VPt$_{2}$S$_{4}$Te$_{2}$ (C2/m, no. 12), ultrathin sheet, 2 layers by HSE06+D3(BJ) (remark: doubtful) => spin polarization around the Fermi energy 71.85 %
Y$_{2}$SbTe(110) (P4/mmm, no. 123), 18.3 Å film by DFT-PBEsol (remark: doubtful) => DOS near E$_{F}$ (about ±0.2 eV) 0.353 states/eV per atom
Ir3NiSi2 (P-4m2), Ge substituting for Si, 1 in 8 by r2SCAN+SOC => DOS near E$_{F}$ (about ±0.4 eV) 0.592 states/eV per atom
Ti$_{4}$CoBi$_{2}$ (C2/c, no. 15) by HISS => DOS near E$_{F}$ (about ±0.4 eV) 0.538 states/eV per atom
CsRbF4 (Cmmm) by DFT-PBEsol => V/N 19.5 Å³/atom
W$_{9}$Sn$_{2}$Pt$_{16}$ (C2/m, no. 12), middle pair by DFT-r2SCAN => shortest Sn–Sn distance 4.024 Å
Ni$_{2}$Zn$_{3}$Sn$_{2}$ (P6$_{3}$/mmc, no. 194), neutral missing zinc atom (9-fold site), 42-atom cell by DFT-r2SCAN => average nearest-neighbor outward relaxation at the defect site -0.072 Å, largest atomic shift in the host crystal 0.075 Å
Ba2GaAsP (Pmmn), neutral Ga-on-As antisite, 30-atom cell by DFT-r2SCAN => DOS near E$_{F}$ (about ±0.4 eV) 0.311 states/eV per atom